DFT results

## La2Au2GeIn (P3m1)
DFT (PBEsol) results
density of states within about 0.2 eV of the Fermi level: 0.710 states/eV per atom

## LaGe (Pnma), on the lattice of LaSi
r2SCAN+rVV10 results
density of states within about 0.2 eV of the Fermi level: 0.736 states/eV per atom

## PtAuIn4 (R-3m), +0.75% biaxial strain in the (0001) plane
DFT (PBE) results
density of states within about 0.2 eV of the Fermi level: 0.347 states/eV per atom
energy relative to the unstrained cell: 0.748 meV/atom
mean in-plane stress, positive in tension: 0.698 GPa

## AgBiGe2P4 (I-4), (001) plane strained biaxially by +2%, remaining dimensions unchanged
DFT-LDA results
density of states within about 0.2 eV of the Fermi level: 0.194 states/eV per atom
energy relative to the unstrained cell: 8.881 meV/atom
mean in-plane stress, positive in tension: 3.071 GPa

## hexagonal close-packed zirconium
DFT-LDA results
density of states within about 0.2 eV of the Fermi level: 1.056 states/eV per atom

## IrPtSi4 (iridium platinum silicide) (P4/mmm), strained +4.5% in shear between [100] and [001]
DFT (PBEsol) results
density of states within about 0.2 eV of the Fermi level: 0.201 states/eV per atom

## In3Te2S (P-3m1)
r2SCAN meta-GGA results
density of states within about 0.2 eV of the Fermi level: 0.432 states/eV per atom

## ZrTaGe2 (P4/mmm)
r2SCAN meta-GGA results
density of states within about 0.2 eV of the Fermi level: 0.498 states/eV per atom
mean Fermi velocity: 4.891 10⁵ m/s

## BaCaSi4 (barium calcium silicide) (P2/m), constrained to the BaSrSi4 lattice
DFT (PBE) results
density of states within about 0.2 eV of the Fermi level: 0.220 states/eV per atom

## Ba2RuNbO6 (barium ruthenium niobium oxide) (P4/mmm), 1.5 GPa
revPBE results
density of states within about 0.2 eV of the Fermi level: 0.287 states/eV per atom
largest spin moment on one atom: 0.000 μB

## Ni4AgCuSn2 intermetallic (R-3m), +1.5% [0001] uniaxial strain
DFT (PBE) results
density of states within about 0.2 eV of the Fermi level: 0.586 states/eV per atom
energy relative to the unstrained cell: 1.877 meV/atom
uniaxial stress, positive in tension: 2.592 GPa

## SnGe9 (tin germanide) (Imm2)
GFN1-xTB (tight binding) results
density of states within about 0.2 eV of the Fermi level: 0.027 states/eV per atom
shear modulus (Hill average): 31.50 GPa
Young's modulus (Hill average): 82.04 GPa
Poisson's ratio (Hill average): 0.302
Vickers hardness (empirical estimate): 4.756 GPa
longitudinal speed of sound in a polycrystal: 4.654 km/s

## Cu2AgZn intermetallic (Fm-3m)
r2SCAN meta-GGA results
density of states within about 0.2 eV of the Fermi level: 0.276 states/eV per atom
mean Fermi velocity: 12.90 10⁵ m/s
elastic constant C11: 129.3 GPa
elastic constant C12: 130.5 GPa
elastic constant C44: 64.97 GPa

## Ti2NBr (P-6m2), biaxially strained by -2% in the (0001) plane
DFT (PBE) results
density of states within about 0.2 eV of the Fermi level: 0.618 states/eV per atom
mean Fermi velocity: 2.812 10⁵ m/s
energy relative to the unstrained cell: 12.06 meV/atom
mean in-plane stress, positive in tension: -7.222 GPa

## V2Se5 (I4/mmm), at 3 GPa
DFT-LDA results
density of states within about 0.2 eV of the Fermi level: 0.707 states/eV per atom

## InAuCu intermetallic (Imma)
DFT (PBEsol) results
density of states within about 0.2 eV of the Fermi level: 0.356 states/eV per atom